We ran optB88-vdW//rev-vdW-DF2 on adsorbed NH3 on Mo(321) (remark: the same calculation in rev-vdW-DF2 missed its lab check on binding energies) and found that its harmonic Gibbs free energy of adsorption at 10 Pa and 200 °C is -0.09 eV, its harmonic Gibbs free energy of adsorption at 10 Pa and 300 °C is 0.13 eV and its harmonic Gibbs free energy of adsorption at 10 Pa and 400 °C is 0.34 eV. We ran PBEsol on randomly distributed substitutional Al on Rh sites in intermetallic RhAl (space group Pm-3m) (concentration 24% on the rhodium sublattice, 11.8 per 100 sites overall) (remark: a cell changed shape, which a film might not allow) and found that its typical Rh–Rh NN distance is 2.95 angstrom, its typical interatomic distance from rhodium to the closest aluminum atom is 2.53 angstrom and its typical Al–Al NN distance is 2.66 angstrom.